First-principles data

Compound; Case; Functional; Remark; Result
near-interface Si dangling bond with two Si neighbours and one O neighbour in La:HfO2/SiO2/Si(001); 0.5 Å into the Si from interface 1, the upper (001) face of Si against SiO2, total charge 0, reaction: Si-H → bare Si + H in a nearby bond; RPBE + transition-state theory with a kT/h prefactor; "one path at one site in one model; the same calculation in HSE06 missed its lab check"; "base-10 logarithm of the zero-point-corrected forward rate in s⁻¹ at 125 °C -20.7; base-10 logarithm of the zero-point-corrected forward rate in s⁻¹ at 400 °C -6.7; decadic logarithm of the ZPVE-corrected rate constant of the reverse reaction in s⁻¹ at 125 °C 6.4; decadic logarithm of the ZPVE-corrected rate constant of the reverse reaction in s⁻¹ at 400 °C 9.3"
near-interface oxygen vacancy in a-Hf0.5Zr0.5O2/a-SiO2; 0.3 Å into the amorphous Hf0.5Zr0.5O2 from interface 1, total charge +2, reaction: H in the O vacancy + H on a nearby anion → the vacancy + H2; HSE06 + transition-state theory with a kT/h prefactor; "one path at one site in one model; may include a change elsewhere in the stack; not checked against measurements"; "base-10 logarithm of the zero-point-corrected forward rate in s⁻¹ at 125 °C -11.4; base-10 logarithm of the zero-point-corrected forward rate in s⁻¹ at 400 °C -1.2; decadic logarithm of the ZPVE-corrected rate constant of the reverse reaction in s⁻¹ at 125 °C -8.6; decadic logarithm of the ZPVE-corrected rate constant of the reverse reaction in s⁻¹ at 400 °C 0.4"
V_O near the interface of orthorhombic HfO2 with its (100) face on amorphous SiO2; 1.9 Å into the amorphous SiO2 from interface 1, total charge 0, reaction: Si-Si + H2O → Si-OH + H-Si; HISS + transition-state theory with a kT/h prefactor; "one path at one site in one model; the bonds that change differ from those named; not checked against measurements"; "base-10 logarithm of the zero-point-corrected forward rate in s⁻¹ at 125 °C -15.3; base-10 logarithm of the zero-point-corrected forward rate in s⁻¹ at 400 °C -3.5; decadic logarithm of the ZPVE-corrected rate constant of the reverse reaction in s⁻¹ at 125 °C -11.1; decadic logarithm of the ZPVE-corrected rate constant of the reverse reaction in s⁻¹ at 400 °C -1.0"
Si•(O₂Si) dangling bond near the Si(111)/SiO2 boundary; 1.4 Å into the amorphous SiO2 from interface 1, total charge 0, reaction: Si-H → H in one of that atom's back bonds; HSE06 + transition-state theory with a kT/h prefactor; "one path at one site in one model; the bonds that change differ from those named; this method missed its lab check"; "base-10 logarithm of the zero-point-corrected forward rate in s⁻¹ at 125 °C -21.0; base-10 logarithm of the zero-point-corrected forward rate in s⁻¹ at 400 °C -6.9; decadic logarithm of the ZPVE-corrected rate constant of the reverse reaction in s⁻¹ at 125 °C 3.7; decadic logarithm of the ZPVE-corrected rate constant of the reverse reaction in s⁻¹ at 400 °C 7.7"
a Si dangling bond (backed by three N) near the interface of Si3N4 on the polar faces of Al0.25Ga0.75N; 1.0 Å into the amorphous Si3N4 from interface 2, the N face, (000-1), of Al0.25Ga0.75N against Si3N4, total charge 0, reaction: Si-H + H2O → Si-OH + H2; HSE06 + transition-state theory with a kT/h prefactor; "one path at one site in one model; not checked against measurements"; "base-10 logarithm of the zero-point-corrected forward rate in s⁻¹ at 125 °C -7.4; base-10 logarithm of the zero-point-corrected forward rate in s⁻¹ at 400 °C 1.2; decadic logarithm of the ZPVE-corrected rate constant of the reverse reaction in s⁻¹ at 125 °C -4.9; decadic logarithm of the ZPVE-corrected rate constant of the reverse reaction in s⁻¹ at 400 °C 2.6"
V_O defect in the interface region of GeO2 on Ge(001); 5.1 Å into the amorphous GeO2 from interface 2, total charge 0, reaction: Ge-Ge + HF → Ge-F + H-Ge; r²SCAN + transition-state theory with a kT/h prefactor; "one path at one site in one model; may include a change elsewhere in the stack; not checked against measurements"; "base-10 logarithm of the zero-point-corrected forward rate in s⁻¹ at 125 °C -1.8; base-10 logarithm of the zero-point-corrected forward rate in s⁻¹ at 400 °C 4.5; decadic logarithm of the ZPVE-corrected rate constant of the reverse reaction in s⁻¹ at 125 °C -13.0; decadic logarithm of the ZPVE-corrected rate constant of the reverse reaction in s⁻¹ at 400 °C -2.2"
dangling bond on a Si atom back-bonded to three Si, near the interface between SiO2 and Si-strained Si0.75Ge0.25(001); 0.8 Å into the Si0.75Ge0.25 from interface 2, total charge 0, reaction: Si-H + NH3 → Si-NH2 + H2; r²SCAN + transition-state theory with a kT/h prefactor; "one path at one site in one model; not checked against measurements"; "base-10 logarithm of the zero-point-corrected forward rate in s⁻¹ at 125 °C 2.0; base-10 logarithm of the zero-point-corrected forward rate in s⁻¹ at 400 °C 6.7; decadic logarithm of the ZPVE-corrected rate constant of the reverse reaction in s⁻¹ at 125 °C 1.3; decadic logarithm of the ZPVE-corrected rate constant of the reverse reaction in s⁻¹ at 400 °C 6.3"
threefold-coordinated Ga atom with one dangling bond and three N neighbours, near the interface between SiO2 and GaN(1-100); 0.7 Å into the GaN from interface 2, total charge 0, reaction: Ga• + HF → Ga-F + H; RPBE + transition-state theory with a kT/h prefactor; "one path at one site in one model; an end point may not be fully relaxed; more than one step, with one saddle converged; not checked against measurements"; "base-10 logarithm of the zero-point-corrected forward rate in s⁻¹ at 125 °C -4.0; base-10 logarithm of the zero-point-corrected forward rate in s⁻¹ at 400 °C 3.1; decadic logarithm of the ZPVE-corrected rate constant of the reverse reaction in s⁻¹ at 125 °C 8.2; decadic logarithm of the ZPVE-corrected rate constant of the reverse reaction in s⁻¹ at 400 °C 10.3"
a Ge dangling bond (backed by two Si and one Ge) near the interface of SiO2 on relaxed Si0.25Ge0.75(001); 0.9 Å into the Si0.25Ge0.75 from interface 1, total charge 0, reaction: Ge-H → H in one of that atom's back bonds; HSE06 + transition-state theory with a kT/h prefactor; "one path at one site in one model; this method missed its lab check"; "base-10 logarithm of the zero-point-corrected forward rate in s⁻¹ at 125 °C -7.3; base-10 logarithm of the zero-point-corrected forward rate in s⁻¹ at 400 °C 1.2"
a Si dangling bond (backed by one Ge, one O and one Si) near the interface of HfO2/SiO2 on Si0.5Ge0.5(001) strained to Si; 0.7 Å into the Si0.5Ge0.5 from interface 1, the upper (001) face of Si0.5Ge0.5 against SiO2, total charge 0, reaction: Si• + NH3 → Si-NH2 + H; HSE06 + transition-state theory with a kT/h prefactor; "one path at one site in one model; the molecule starts bonded to another atom; the released atom ends up bonded, not free; more than one step, with one saddle converged; not checked against measurements"; "base-10 logarithm of the zero-point-corrected forward rate in s⁻¹ at 125 °C -20.3; base-10 logarithm of the zero-point-corrected forward rate in s⁻¹ at 400 °C -6.5"
oxygen vacancy (V_O) close to the interface of ZnO(11-20) with amorphous Al2O3; 5.5 Å into the ZnO from interface 1, total charge +2, reaction: H in the O vacancy + H on a nearby anion → the vacancy + H2; HISS + transition-state theory with a kT/h prefactor; "one path at one site in one model; the reactants have a lower arrangement; not checked against measurements"; "base-10 logarithm of the zero-point-corrected forward rate in s⁻¹ at 125 °C -2.1; base-10 logarithm of the zero-point-corrected forward rate in s⁻¹ at 400 °C 4.3"
a regular Si-Si bond near the interface of SiO2 on relaxed Si0.5Ge0.5(001); 0.7 Å into the Si0.5Ge0.5 from interface 2, total charge 0, reaction: Si-Si + H2O → Si-OH + H-Si; HSE06 + transition-state theory with a kT/h prefactor; "one path at one site in one model; not checked against measurements"; "base-10 logarithm of the zero-point-corrected forward rate in s⁻¹ at 125 °C -8.4; base-10 logarithm of the zero-point-corrected forward rate in s⁻¹ at 400 °C 0.5; decadic logarithm of the ZPVE-corrected rate constant of the reverse reaction in s⁻¹ at 125 °C -6.0; decadic logarithm of the ZPVE-corrected rate constant of the reverse reaction in s⁻¹ at 400 °C 1.9"
threefold-coordinated Ga atom with one dangling bond and three As neighbours, near the interface between Al2O3 and In0.5Ga0.5As(110); 0.8 Å into the In0.5Ga0.5As from interface 2, the lower (110) face of In0.5Ga0.5As against Al2O3, total charge 0, reaction: Ga-H → bare Ga + H in a nearby bond; r²SCAN + transition-state theory with a kT/h prefactor; "one path at one site in one model; the bonds that change differ from those named; not checked against measurements"; "base-10 logarithm of the zero-point-corrected forward rate in s⁻¹ at 125 °C -4.5; base-10 logarithm of the zero-point-corrected forward rate in s⁻¹ at 400 °C 2.8"
near-interface O vacancy in HfO2/GaN(0001); 1.5 Å into the amorphous HfO2 from interface 2, the N face, (000-1), of GaN against HfO2, total charge +1, reaction: H in the O vacancy → the vacancy + H on a nearby anion; HSE06 + transition-state theory with a kT/h prefactor; "one path at one site in one model; not checked against measurements"; "base-10 logarithm of the zero-point-corrected forward rate in s⁻¹ at 125 °C -10.9; base-10 logarithm of the zero-point-corrected forward rate in s⁻¹ at 400 °C -1.0; decadic logarithm of the ZPVE-corrected rate constant of the reverse reaction in s⁻¹ at 125 °C 9.1; decadic logarithm of the ZPVE-corrected rate constant of the reverse reaction in s⁻¹ at 400 °C 10.9"